Q: What does DFT (PBE) give for tetragonal Fe₂PtNi₉ intermetallic (P4/mmm, No. 123)?
A: The E_form is -0.08 eV per atom.

Task: estimate the DFT (PBE) result for orthorhombic ordered CuTa₀.₅Nb₀.₅S₃ (Pmc2₁, No. 26) (+0.8% [010] uniaxial strain).
Answer: unit-cell parameter a 3.517 Å, cell length b 12.08 Å, cell parameter along the c axis 9.585 Å, calculated density 4.840 g/cm^3, avg. NN distance rNN 2.293 Å and minimum distance from Ta to its nearest neighbors 2.296 Å

Q: What does DFT-LDA give for L21 AlFe₂V (-1.5% [001] uniaxial strain)?
A: The atomic volume is 10.9 Å³ per atom.

Q: What does DFT (PBE) give for hexagonal scandium tantalum bismuth nitride (Sc₂TaBiN₄) (P-6m2, No. 187) (-3% [1-100] uniaxial strain)?
A: The unit-cell parameter a is 3.125 Å, the cell parameter along the c axis is 11.30 Å, the calculated density is 9.130 g/cm^3, the avg. NN distance rNN is 2.225 Å, the minimum distance from Ta to its nearest neighbors is 2.198 Å and the longest Ta bond length in the first coordination shell is 2.257 Å.